DFT results

r²SCAN run on Y₈RuCu₂(110) [#12], 9.6 Å slab finished: density of states within about 0.2 eV of the Fermi level = 1.121 states/eV per atom
HSE12 run on Sr2Cu2CoO2S2 [I4/mmm], (100) surface, 7.6 Å film (remark: doubtful) finished: ionization potential = 4.31 eV